{"compound": "amorphous SiO2 with 4.1 OH/nm²", "system": "reaction O-H* + HfCp2Me2 → O-Hf(C5H5)2Me* + CH4 (HfCp2Me2 = bis(cyclopentadienyl)dimethylhafnium) at a full inhibitor layer of trimethoxy(propyl)silane (bound by Si(nPr)(OMe)3 + H* → SiC5H13O2* + CH4O; 2.8 per nm²), less one molecule per cell,, 1.45 nm² periodic slab, gas held at 10 Pa", "method": "transition-state theory on HSE06-D3(BJ)//r2SCAN+rVV10", "remark": "not checked against measurements; one patch of a glass that a learned potential made; the slab has a lower form; with estimated vibrations", "log10 of the net rate per site in s⁻¹, ignoring competing reactions (150 °C)": -5.4, "log10 of the net rate per site in s⁻¹, ignoring competing reactions (250 °C)": -4.9, "log10 of the net rate per site in s⁻¹, ignoring competing reactions (350 °C)": -4.6}